Simulation summary

aminated monoclinic HfO₂(001) with 3.8 × 10¹⁴ cm⁻² bridging NH₂ and 3.8 × 10¹⁴ cm⁻² bridging OH, surface Hf atom (bonded to 5 O and N, and to Cl of the adsorbate; 1.2 Å below the adsorbate-free surface's top heavy atom) beside reacted HCl (split into Cl (on Hf) and H (on O)), coverage 0.95 per nm² by HSE06 ΔSCF on r2SCAN+rVV10 geometries (remark: its lab check passed, but had no case like this; the surface is metastable, as it has a lower form; other products may be lower; less sure for a transition metal in a compound) → core-level Hf 4f7/2 binding-energy shift (relative to the substrate's own line) 0.20 eV